Computed values

When CdAl$_{4}$As$_{4}$Te in R3m is calculated with DFT (LDA), the electron effective mass is 0.09 electron masses.

When LaPbO2Br in I4mm (-1% biaxial strain in the (001) plane) is calculated with DFT (r2SCAN), the static dielectric constant is 15.8.

We ran mTASK on Ca2AuN in R3m and found that its theoretical smallest direct gap is 1.453 eV.

We ran PET-MAD-S 1.6 (machine-learned potential) on ZrRhPt in P6$_{3}$/mmc and found that its shear modulus (Hill average) is 52.46 GPa, its Young's modulus (Hill average) is 143.2 GPa, its elastic constant C11 is 261.9 GPa, its elastic constant C12 is 153.1 GPa, its elastic constant C13 is 109.7 GPa and its elastic constant C33 is 319.5 GPa.

We ran hybrid DFT (HSE06) on Ti$_{5}$Fe in P4/mmm and found that its elastic constant C33 is 203.4 GPa, its elastic constant C44 is 90.68 GPa, its Poisson's ratio (Hill average) is 0.267, its longitudinal speed of sound in a polycrystal is 6.790 km/s, its transverse speed of sound in a polycrystal is 3.826 km/s and its elastic Debye temperature is 506.4 K.

When MgMoN$_{2}$ in P6$_{3}$/mmc (-4.5% biaxial (10$\bar{1}$0) strain at constant perpendicular cell length) is calculated with AK13, the theoretical smallest direct gap is 1.531 eV.

We ran hybrid DFT (HSE06) on CdPbF$_{6}$ in R$\bar{3}$ (remark: doubtful: it relaxed to a cell whose proportions differ from the given one's by over 8%) and found that its theoretical smallest direct gap is 4.264 eV.

When V$_{5}$In in Cmmm is calculated with DFT (r2SCAN), the volume is 14.5 Å³ per atom.

We ran vdW-DF2 on SrMgF4 in I41/a and found that its theoretical smallest direct gap is 6.458 eV.

We ran r2SCAN+SOC on Mg$_{2}$Cu$_{3}$PtZn$_{6}$ in Imm2 and found that its formation energy is -0.22 eV per atom.

When SrPd2GeP in I4mm is calculated with DFT (r2SCAN), the lattice constant a is 4.328 Å, the lattice constant c is 9.988 Å, the density is 7.173 g/cm³ and the mean distance to the nearest neighbour is 2.622 Å.

When Mg$_{2}$Ga$_{2}$Se$_{3}$Te$_{2}$ in P$\bar{3}$m1 is calculated with PBEsol+D3, the theoretical band gap is 1.05 eV.

We ran r2SCAN+D4 on In$_{2}$Al$_{5}$As$_{4}$Sb$_{3}$ in R3m (remark: doubtful: it includes the strain energy of another functional's geometry) and found that its formation energy is -0.36 eV per atom.

When AlGa$_{2}$Ge in P4/mmm is calculated with PET-OMAD-S (machine-learned potential), the lowest optical phonon at the zone centre (negative if imaginary) is -40.55 cm⁻¹.

We ran MACE-MPA-0 (machine-learned potential) on Pb3Zn2Se2Te3 in Cm and found that its volume is 34.1 Å³ per atom.

When Ti3Pd5 in P4/mmm is calculated with HSE12s (remark: doubtful: the k-mesh, or the interpolation on it, may be too coarse), the density of states within about 0.2 eV of the Fermi level is 0.434 states/eV per atom.

When rock-salt TaC in Fm-3m (+2.25% shear strain between [001] and [110]) is calculated with LDA (VWN), the density of states within about 0.2 eV of the Fermi level is 0.319 states/eV per atom and the mean Fermi velocity is 9.272 10⁵ m/s.

When LiAsN2 in I-42d is calculated with vdW-DF-cx, the formation energy is -0.24 eV per atom.

We ran r2SCAN-L on TaWNb$_{2}$C$_{4}$ in Pmm2 and found that its density of states within about 0.2 eV of the Fermi level is 0.664 states/eV per atom.

We ran DFT (PBEsol) on Ti$_{4}$Rh in R$\bar{3}$m (remark: without LO-TO splitting) and found that its highest zone-center phonon is 266 cm⁻¹.

When BaLaAuTe3 in P21/m is calculated with DFT (PBEsol), the density is 6.971 g/cm³, the mean distance to the nearest neighbour is 3.020 Å, the lattice constant a is 9.312 Å, the lattice constant b is 4.513 Å, the lattice constant c is 9.993 Å and the β of the conventional cell is 103.8 °.

We ran hybrid DFT (HSE06) on CaBe5As4 in P-3m1 and found that its electron effective mass is 0.44 electron masses.

When rubidium hexachlorotellurate (Rb$_{2}$TeCl$_{6}$) in I4/m is calculated with DFT (PBEsol), the elastic constant C44 is 3.37 GPa, the highest zone-centre vibration of the computed cell is 282.7 cm⁻¹, the Poisson's ratio (Hill average) is 0.327, the longitudinal speed of sound in a polycrystal is 2.251 km/s, the transverse speed of sound in a polycrystal is 1.142 km/s and the elastic Debye temperature is 122.9 K.

When ScSbO$_{4}$ in Cmmm is calculated with mBJ, the hole mass (harmonic mean over directions) is 2.198 m_e.

We ran DFT (r2SCAN) on YNbN$_{2}$ in P6$_{3}$/mmc and found that its lowest optical phonon at the zone centre (negative if imaginary) is 115.6 cm⁻¹.

We ran DFT (r2SCAN) on TaTiMn in Imma and found that its volume is 14.9 Å³ per atom.

When wurtzite cadmium sulfide (under uniaxial strain of -0.75% in the [1$\bar{1}$00] direction) is calculated with DFT (PBEsol), the lowest optical phonon at the zone centre (negative if imaginary) is 41.36 cm⁻¹.

When Cd$_{4}$S$_{3}$Te in Cm (-1.5% axial strain along [100] at fixed cross-section) is calculated with PET-OMAD-S (machine-learned potential), the lowest optical phonon at the zone centre (negative if imaginary) is 25.18 cm⁻¹.

We ran MN12-SX on SrMg$_{2}$Bi$_{2}$ in I4/mmm (-1% (001) biaxial strain) and found that its theoretical smallest direct gap is 1.051 eV.

We ran DFT (PBEsol) on In$_{7}$P$_{2}$AsSb$_{4}$ in R3m and found that its elastic constant C44 is 20.23 GPa, its Poisson's ratio (Hill average) is 0.304, its Vickers hardness (empirical estimate) is 3.316 GPa, its longitudinal speed of sound in a polycrystal is 3.778 km/s, its transverse speed of sound in a polycrystal is 2.004 km/s and its elastic Debye temperature is 212.3 K.

We ran DFT (PBEsol) on InGa$_{2}$BSb$_{4}$ in R3m and found that its bulk modulus is 55 GPa.

When TeAsCl in P3m1 is calculated with BEEF-vdW, the elastic constant C13 is 6.05 GPa, the elastic constant C33 is 13.69 GPa, the elastic constant C44 is 5.83 GPa and the Poisson's ratio (Hill average) is 0.217.